* manganese germanide (Mn₄Ge₇) [P4̄c2, No. 116]: DFT-r2SCAN energy of formation 0.05 eV/atom
* calcium selenide (CaSe₂) [C2/c, No. 15]: r²SCAN+rVV10 gap slope with pressure -28.9 meV/GPa, calculated gap slope with log volume 1.29 eV, calculated least direct gap slope with log volume 0.84 eV, hydrostatic bulk modulus 44.7 GPa